InGaNSb (space group Pmm2, no. 25) was studied in DFT-PBEsol (remark: without LO-TO splitting), where its top zone-centre optical mode equals 539 cm-1.
In2AlN2Sb (space group Imm2) was studied in DFT (r2SCAN) (remark: doubtful: it includes the strain energy of another functional's geometry), where its formation energy from the elements equals -0.13 eV/atom.
ScRuGe (space group P-62m) was studied in LAK, where its DOS near EF (about ±0.2 eV) equals 0.225 states/eV per atom.
Within DFT-PBE, δ2-MoN (ε = -4.5% along [1-100], all other strain components zero) is found to have a DOS near EF (about ±0.2 eV) of 0.480 states/eV per atom, a Fermi-surface average of vF of 6.823 10⁵ m/s, an energy difference ΔE with respect to the unstrained lattice of 39.77 meV per atom and a uniaxial stress (tension positive) of -29.47 GPa.
Within DFT-PBEsol, SiC (space group P6_3/mmc, no. 194) is found to have a DOS near EF (about ±0.2 eV) of 0.113 states/eV per atom and a total energy with respect to the R3m structure of 707.4 meV per atom.
Pt2PdNiSi4 (space group Pm) was studied in PET-OMat-S (machine-learned potential), where its volume per atom equals 14.5 A^3/atom.
Within PBE+D3, H-LaBO3 (space group P21/m) (+1% uniaxial strain along [001]) is found to have an average electron effective mass of 2.68 m_e.
AlTiNbO6 (aluminum titanium niobium oxide) (space group P4_2nm, no. 102) (+3% uniaxial strain parallel to [110]) was studied in DFT-PBEsol, where its energy difference ΔE with respect to the unstrained lattice equals 10.47 meV per atom and its uniaxial stress (tension positive) equals 10.96 GPa.
Within DFT (LDA), ordered Hf0.5Zr0.25Ti0.25S0.5Se1.5 (space group Cm, no. 8) is found to have a calculated band gap Eg of 0.00 eV.
Within SevenNet-l3i5 (machine-learned potential), ScVSi2S2 (space group P4mm, no. 99) is found to have a formation energy from the elements of -0.85 eV/atom.
Mg5ZnO6 (magnesium zinc oxide) (space group P-3m1, no. 164) was studied in HSE03, where its calculated band gap Eg equals 5.05 eV.
Within DFT-PBE, Ni2GeAs (space group Pmmn, no. 59) is found to have a formation energy from the elements of -0.28 eV/atom.
Ti6CN5 (space group P2/m, no. 10) (biaxially strained by +2.4% in the (001) plane) was studied in CHGNet 0.3.0 (machine-learned potential), where its volume per atom equals 9.9 A^3/atom.
Within DFT (LDA), Nb2C (space group P-3m1) is found to have a formation energy from the elements of -0.56 eV/atom. Experimentally, Nb2C (Co2N type) has a formation enthalpy of -44.5 kcal/mol (298 K).
Within SevenNet-0 (machine-learned potential), tetragonal GeO2 is found to have a total energy with respect to the Fd-3m structure of -115.4 meV per atom.
Within DFT-PBEsol, InGaNAs (space group R3m, no. 160) is found to have a DOS near EF (about ±0.2 eV) of 0.104 states/eV per atom, a Hill-averaged shear modulus GH of 38.05 GPa, a VRH-averaged elastic modulus E of 100.2 GPa, an elastic tensor component C11 of 152.9 GPa, an elastic tensor component C12 of 66.35 GPa and an elastic tensor component C13 of 50.71 GPa.